First-principles data

## fragmentation of adsorbed CCHCHCHC into CHCHC and CHC adspecies on Si-terminated Mo3Si(110)
harmonic transition-state theory on RPBE//rev-vdW-DF2 results
log10 of the forward rate constant in s⁻¹ at 200 °C: -1.9
log10 of the forward rate constant in s⁻¹ at 300 °C: 0.6
log10 of the forward rate constant in s⁻¹ at 400 °C: 2.4
log10 of the reverse rate constant in s⁻¹ at 300 °C, per site at unit coverages: 2.6

## *SiBrN(CH3)2 → *SiN(CH3)2 + *Br on t-WSi2(112) (tetragonal phase, Si-terminated)
harmonic transition-state theory on r²SCAN+rVV10//rev-vdW-DF2 results
remark: the same calculation in rev-vdW-DF2 missed its lab check on barriers
log10 of the forward rate constant in s⁻¹ at 200 °C: 9.0
log10 of the forward rate constant in s⁻¹ at 300 °C: 9.6
log10 of the forward rate constant in s⁻¹ at 400 °C: 10.1
log10 of the reverse rate constant in s⁻¹ at 300 °C, per site at unit coverages: 8.0